DFT results

[MACE-MPA-0 (machine-learned potential)] Sc3Sn (space group Pm-3m): arithmetic mean of the Voigt and Reuss shear moduli = 34.12 GPa, Young's modulus E in the Hill approximation = 86.49 GPa, C11 = 92.40 GPa, C12 = 46.85 GPa, C44 = 44.73 GPa, Poisson's ratio (Voigt–Reuss–Hill average) = 0.268
[MACE-MPA-0 (machine-learned potential)] trigonal Ba3ZnTaNbO9 (space group P3m1, no. 156): arithmetic mean of the Voigt and Reuss shear moduli = 58.26 GPa, Young's modulus E in the Hill approximation = 152.0 GPa, C11 = 220.9 GPa, C12 = 87.57 GPa, C13 = 76.49 GPa, C33 = 240.6 GPa
[MACE-MPA-0 (machine-learned potential)] tetragonal RuCu4Al2 (space group I4mm, no. 107): arithmetic mean of the Voigt and Reuss shear moduli = 11.52 GPa, Young's modulus E in the Hill approximation = 33.58 GPa, C11 = 168.2 GPa, C12 = 99.59 GPa, C13 = 124.1 GPa, C33 = 153.5 GPa
[DFT-PBEsol] monoclinic La3Al15Zr5O37 (space group Cc, no. 9) (remark: doubtful: the cell isn't fully relaxed): arithmetic mean of the Voigt and Reuss shear moduli = 66.92 GPa, Young's modulus E in the Hill approximation = 171.8 GPa, Poisson's ratio (Voigt–Reuss–Hill average) = 0.283, polycrystalline longitudinal elastic wave velocity v_l = 6.874 km/s, transverse sound velocity v_t of the polycrystalline aggregate = 3.779 km/s